Within DFT (r2SCAN), HfSn<sub>2</sub>GeO<sub>8</sub> (Pmmm, orthorhombic) is found to have a hole effective mass (harmonic mean over directions) of 1.739 mₑ. Within DFT (PBEsol), In<sub>2</sub>AlSb<sub>3</sub> (Cc, monoclinic) is found to have an average volume per atom of 32.7 Å^3/atom. Rb2LiSbI6 (Fm-3m, cubic) was studied in DFT (r2SCAN), where its average volume per atom equals 42.5 Å^3/atom. Within SevenNet-l3i5 (machine-learned potential), TaMo<sub>3</sub> (Cmmm, orthorhombic) is found to have an average volume per atom of 16.4 Å^3/atom.